DFT results

Task: estimate the DD-PBE0 on HSE06 geometries result for a vacancy on the Hf sublattice in ordered Hf₀.₅Zr₀.₅O₂ (Pc) (polar orthorhombic phase, Hf and Zr in alternate (001) planes, charge -1, spin 1/2, about C1 symmetry, nucleus: Zr with 7 O at 2.04 to 2.29 Å, 5.12 Å from the atom with the most spin) (remark: the state is in doubt; the isotropic part is numerically unsure by about 3 MHz; the isotropic part lacks core polarization).
Answer: isotropic ⁹¹Zr hyperfine coupling a -0.42 MHz

Task: estimate the r²SCAN on HSE06 geometries result for a pair made of a Cl-on-O substitution and a vacancy on the O sublattice in monoclinic zirconium(IV) oxide (P2₁/c) (charge -2, spin 1/2, on the O site with 4 Zr at a mean 2.21 Å and the O site with 3 Zr at a mean 2.09 Å, about C1 symmetry, nucleus: Zr with 7 O at 2.06 to 2.25 Å, 3.44 Å from the atom with the most spin) (remark: hardly checked against measurements for such a metal; much of the isotropic part may be the PAW potential's error; the isotropic part is numerically unsure by about 3 MHz; the orbital term is left out, and may be large; the isotropic part lacks core polarization; in a test radical the isotropic part was over 25% off the all-electron value).
Answer: isotropic ⁹¹Zr hyperfine coupling a -3.72 MHz

Q: What does DD-PBE0 on HSE06 geometries give for a pair made of a Zr-on-Si substitution and a vacancy on the O sublattice in quartz (silicon(IV) oxide) (P3₂21) (charge -1, spin 1/2, about C1 symmetry, nucleus: Zr with 3 O at 1.98 to 2.01 Å, part of the defect and with the most spin) (remark: hardly checked against measurements for such a metal; much of the isotropic part may be the PAW potential's error; the isotropic part is numerically unsure by about 3 MHz; the orbital term is left out, and may be large; the isotropic part lacks core polarization)?
A: The isotropic ⁹¹Zr hyperfine coupling a is 70.8 MHz.

Task: estimate the PBEsol on HSE06 geometries result for a vacancy on the O sublattice in zircon (ZrSiO₄) (charge -1, spin 1/2, about Cs symmetry, nucleus: Zr with 7 O at 2.21 to 2.37 Å, with the most spin) (remark: hardly checked against measurements for such a metal; much of the isotropic part may be the PAW potential's error; the isotropic part is numerically unsure by about 3 MHz; the orbital term is left out, and may be large; the isotropic part lacks core polarization).
Answer: isotropic ⁹¹Zr hyperfine coupling a 65.1 MHz